Simulation summary

1. film of cubic silver(100) on cubic rubidium hexachloroplatinate (111), fit 2: r2SCAN+rVV10 shortest interatomic distance across the interface 2.62 Å, interface dipole -0.652 eV
2. film of hexagonal lanthanum(0001) on tetragonal Sr4As2O(101): r2SCAN+rVV10 (remark: this method failed a lab check: work of separation) work of separation (WoS) 1.04 J/m²
3. film of cubic thorium monophosphide (100) on tungsten(110) [Im-3m]: r2SCAN+rVV10 work of separation (WoS) 2.95 J/m², shortest interatomic distance across the interface 2.52 Å, work function difference (ThP minus W) -2.11 eV
4. film of cubic silver(111) on rhombohedral RbNdO2(10-14): r2SCAN+rVV10 (remark: this method failed a lab check: work of separation) work of separation (WoS) 0.653 J/m²